Computed values

At the r2SCAN ΔSCF on r2SCAN+rVV10 geometries level, a C atom (in C2H5; bonded to 3 H and C) of reacted AlEt3 (split into C4H10Al (on O) and C2H5 (on Ga)) on am-InGaZnO4 with a surface OH concentration of 6.9 per nm² (areal coverage of 0.86 per square nanometer) (remark: not checked against measurements; one small patch, and a learned potential made the glass; the surface is metastable, as it has a lower form; other products may be lower) shows a ΔE_B(C 1s) relative to C bound to 3 H and C in the free Al(C2H5)3 molecule of -0.67 eV, an initial-state part of the C 1s shift (relative to C bonded to 3 H and C in gaseous AlEt3) of 0.46 eV and a final-state (screening) part of the C 1s shift (relative to C bonded to 3 H and C in gaseous AlEt3) of -1.13 eV.